Computed values

PaY$_{6}$O$_{12}$ [R$\bar{3}$, #148] | r²SCAN | nearest neighbours (Pa–O): 2.17 Å | nearest neighbours (Y–O): 2.23 Å
In$_{4}$Rh [P4/mmm, #123] | r²SCAN | nearest neighbours (Rh–In): 2.73 Å